Calculated properties

Q: What does transition-state theory on rev-vdW-DF2//r²SCAN+rVV10 give for the reaction MoOCl4 → MoOCl3* + Cl* at a full inhibitor layer of 3-hexyne (bound by hexyne → C6H9* + ½ H2; 3.4 per nm²) on bare W(110) (1.48 nm² cell, gas at 10 Pa) (remark: not checked against measurements; each molecule is taken to wait as the bound ion; its electronic state is in doubt; the adsorbed precursor is ionized, so this holds only at about one per cell; with estimated vibrations)?
A: The Arrhenius parameter Ea for the rate constant from the adsorbed state at 400 °C is 1.34 eV, the lg(k/s⁻¹) for the reaction starting from the adsorbed state, 400 °C is 1.8 and the log10 of forward reaction events per site per second at 400 °C, disregarding the reverse reaction is -1.2.

Q: What does transition-state theory on HSE06-D3(BJ)//r²SCAN+rVV10 give for the reaction [C2H3O2]* + Hf(MeCp)2Me2 → Me* + [C2H3O2]Hf(MeCp)2Me (Hf(MeCp)2Me2 = dimethylbis(methylcyclopentadienyl)hafnium) at a full inhibitor layer of acetic acid (bound by AcOH + OH* → C2H3O2* + H2O; 3.4 per nm²) on OH-terminated amorphous SiO2 (4.1 OH nm⁻²) (A = 1.45 nm², P = 10 Pa) (remark: not checked against measurements; an unconfirmed saddle; one patch of a glass that a learned potential made; the slab has a lower form; with estimated vibrations)?
A: The Arrhenius parameter Ea for the rate constant from the adsorbed state at 250 °C is 1.53 eV, the lg(k/s⁻¹) for the reaction starting from the adsorbed state, 250 °C is -2.4, the log kb (base 10, backward reaction, s⁻¹) at 250 °C is -7.0 and the log10 of the reaction probability at 250 °C is -12.7.

Q: What does transition-state theory on optB88-vdW//r²SCAN+rVV10 give for the reaction RuCp2 → C10H9Ru* + H* (by C-H scission, on the surface's metal atoms; RuCp2 = bis(cyclopentadienyl)ruthenium) at a full inhibitor layer of butanethiol (bound by BuSH → C4H9S* + ½ H2; 5.6 per nm²), less one molecule per cell, on clean TiN(100) (A = 1.78 nm², P = 10 Pa) (remark: not checked against measurements; from a constrained structure, not a true saddle; the reference layer relaxed to a lower form; with estimated vibrations)?
A: The Arrhenius parameter Ea for the rate constant from the adsorbed state at 250 °C is 4.11 eV, the lg(k/s⁻¹) for the reaction starting from the adsorbed state, 250 °C is -26.8 and the log10 of the reaction probability at 250 °C is -37.8.

Q: What does transition-state theory on rev-vdW-DF2//r²SCAN+rVV10 give for the reaction [C6H13S]* + RuO4 → [C6H13S]ORuO3* at a full inhibitor layer of hexanethiol (bound by HexSH → C6H13S* + ½ H2; 5.7 per nm²) on clean (0001) surface of ruthenium (A = 1.57 nm², P = 10 Pa) (remark: not checked against measurements; each molecule is taken to wait as the bound ion; from a constrained structure, not a true saddle; the adsorbed precursor is ionized, so this holds only at about one per cell; the top may be a constrained point on the way into the layer; with estimated vibrations)?
A: The Arrhenius parameter Ea for the rate constant from the adsorbed state at 250 °C is 1.01 eV and the lg(k/s⁻¹) for the reaction starting from the adsorbed state, 250 °C is 2.3.

Q: What does transition-state theory on rev-vdW-DF2//r²SCAN+rVV10 give for the reaction [C5H7O2]* + Ru(C6H6)(chd) → [C5H7O2]Ru(C6H6)* + chd (Ru(C6H6)(chd) = (benzene)(1,3-cyclohexadiene)ruthenium) at a full inhibitor layer of acetylacetone (enol) (bound by Hacac + NH2* → C5H7O2* + NH3; 3.4 per nm²), less one molecule per cell, on amorphous Si3N4 with 4.3 NH2 and 4.3 NH per nm² (1.16 nm² cell, gas at 10 Pa) (remark: not checked against measurements; from a constrained structure, not a true saddle; its edge-sharing tetrahedra may be unusually reactive; one patch of a glass that a learned potential made; the slab has a lower form; the true top may be higher; with estimated vibrations)?
A: The Arrhenius parameter Ea for the rate constant from the adsorbed state at 250 °C is 2.54 eV, the lg(k/s⁻¹) for the reaction starting from the adsorbed state, 250 °C is -11.2 and the log10 of the reaction probability at 250 °C is -24.9.

Q: What does transition-state theory on optB88-vdW//r²SCAN+rVV10 give for the reaction F* + RuO4 → RuO4F* (bound by one of its O in the place of that F) on F-terminated amorphous HfO2 (6.7 F nm⁻²) (A = 1.19 nm², P = 10 Pa) (remark: r2SCAN+rVV10 missed its lab check on sticking probabilities; one patch of a glass that a learned potential made; the slab has a lower form)?
A: The Arrhenius parameter Ea for the rate constant from the adsorbed state at 250 °C is 1.67 eV, the lg(k/s⁻¹) for the reaction starting from the adsorbed state, 250 °C is -4.4, the log kb (base 10, backward reaction, s⁻¹) at 250 °C is 10.2 and the log10 of forward reaction events per site per second at 250 °C, disregarding the reverse reaction is -7.8.

Q: What does transition-state theory on rev-vdW-DF2//r²SCAN+rVV10 give for the reaction HfCl4 → HfCl3* + Cl* at a full inhibitor layer of benzotriazole (bound by benzotriazole → C6H4N3* + ½ H2; 4.7 per nm²), less one molecule per cell, on clean (111) surface of copper (A = 1.48 nm², P = 10 Pa) (remark: not checked against measurements; the inhibitors move aside, over an unknown barrier; with estimated vibrations)?
A: The Arrhenius parameter Ea for the rate constant from the adsorbed state at 250 °C is 1.27 eV, the lg(k/s⁻¹) for the reaction starting from the adsorbed state, 250 °C is 0.9, the log kb (base 10, backward reaction, s⁻¹) at 250 °C is 10.6 and the log10 of forward reaction events per site per second at 250 °C, disregarding the reverse reaction is -2.1.

Task: estimate the transition-state theory on optB88-vdW//r²SCAN+rVV10 result for the reaction [C5H7O2]* + Mo(MeCp)(CO)2(NO) → [C5H7O2]Mo(MeCp)(CO)(NO)* + CO (Mo(MeCp)(CO)2(NO) = dicarbonyl(methylcyclopentadienyl)(nitrosyl)molybdenum) at a full inhibitor layer of acetylacetone (enol) (bound by Hacac + OH* → C5H7O2* + H2O; 3.6 per nm²) on amorphous Al2O3 with 7.2 OH per nm² (1.11 nm² cell, gas at 10 Pa) (remark: not checked against measurements; an unconfirmed saddle; one patch of a glass that a learned potential made; the slab has a lower form; with estimated vibrations).
Answer: Arrhenius parameter Ea for the rate constant from the adsorbed state at 250 °C 1.51 eV, lg(k/s⁻¹) for the reaction starting from the adsorbed state, 250 °C -3.2, log kb (base 10, backward reaction, s⁻¹) at 250 °C 8.7 and log10 of the reaction probability at 250 °C -14.7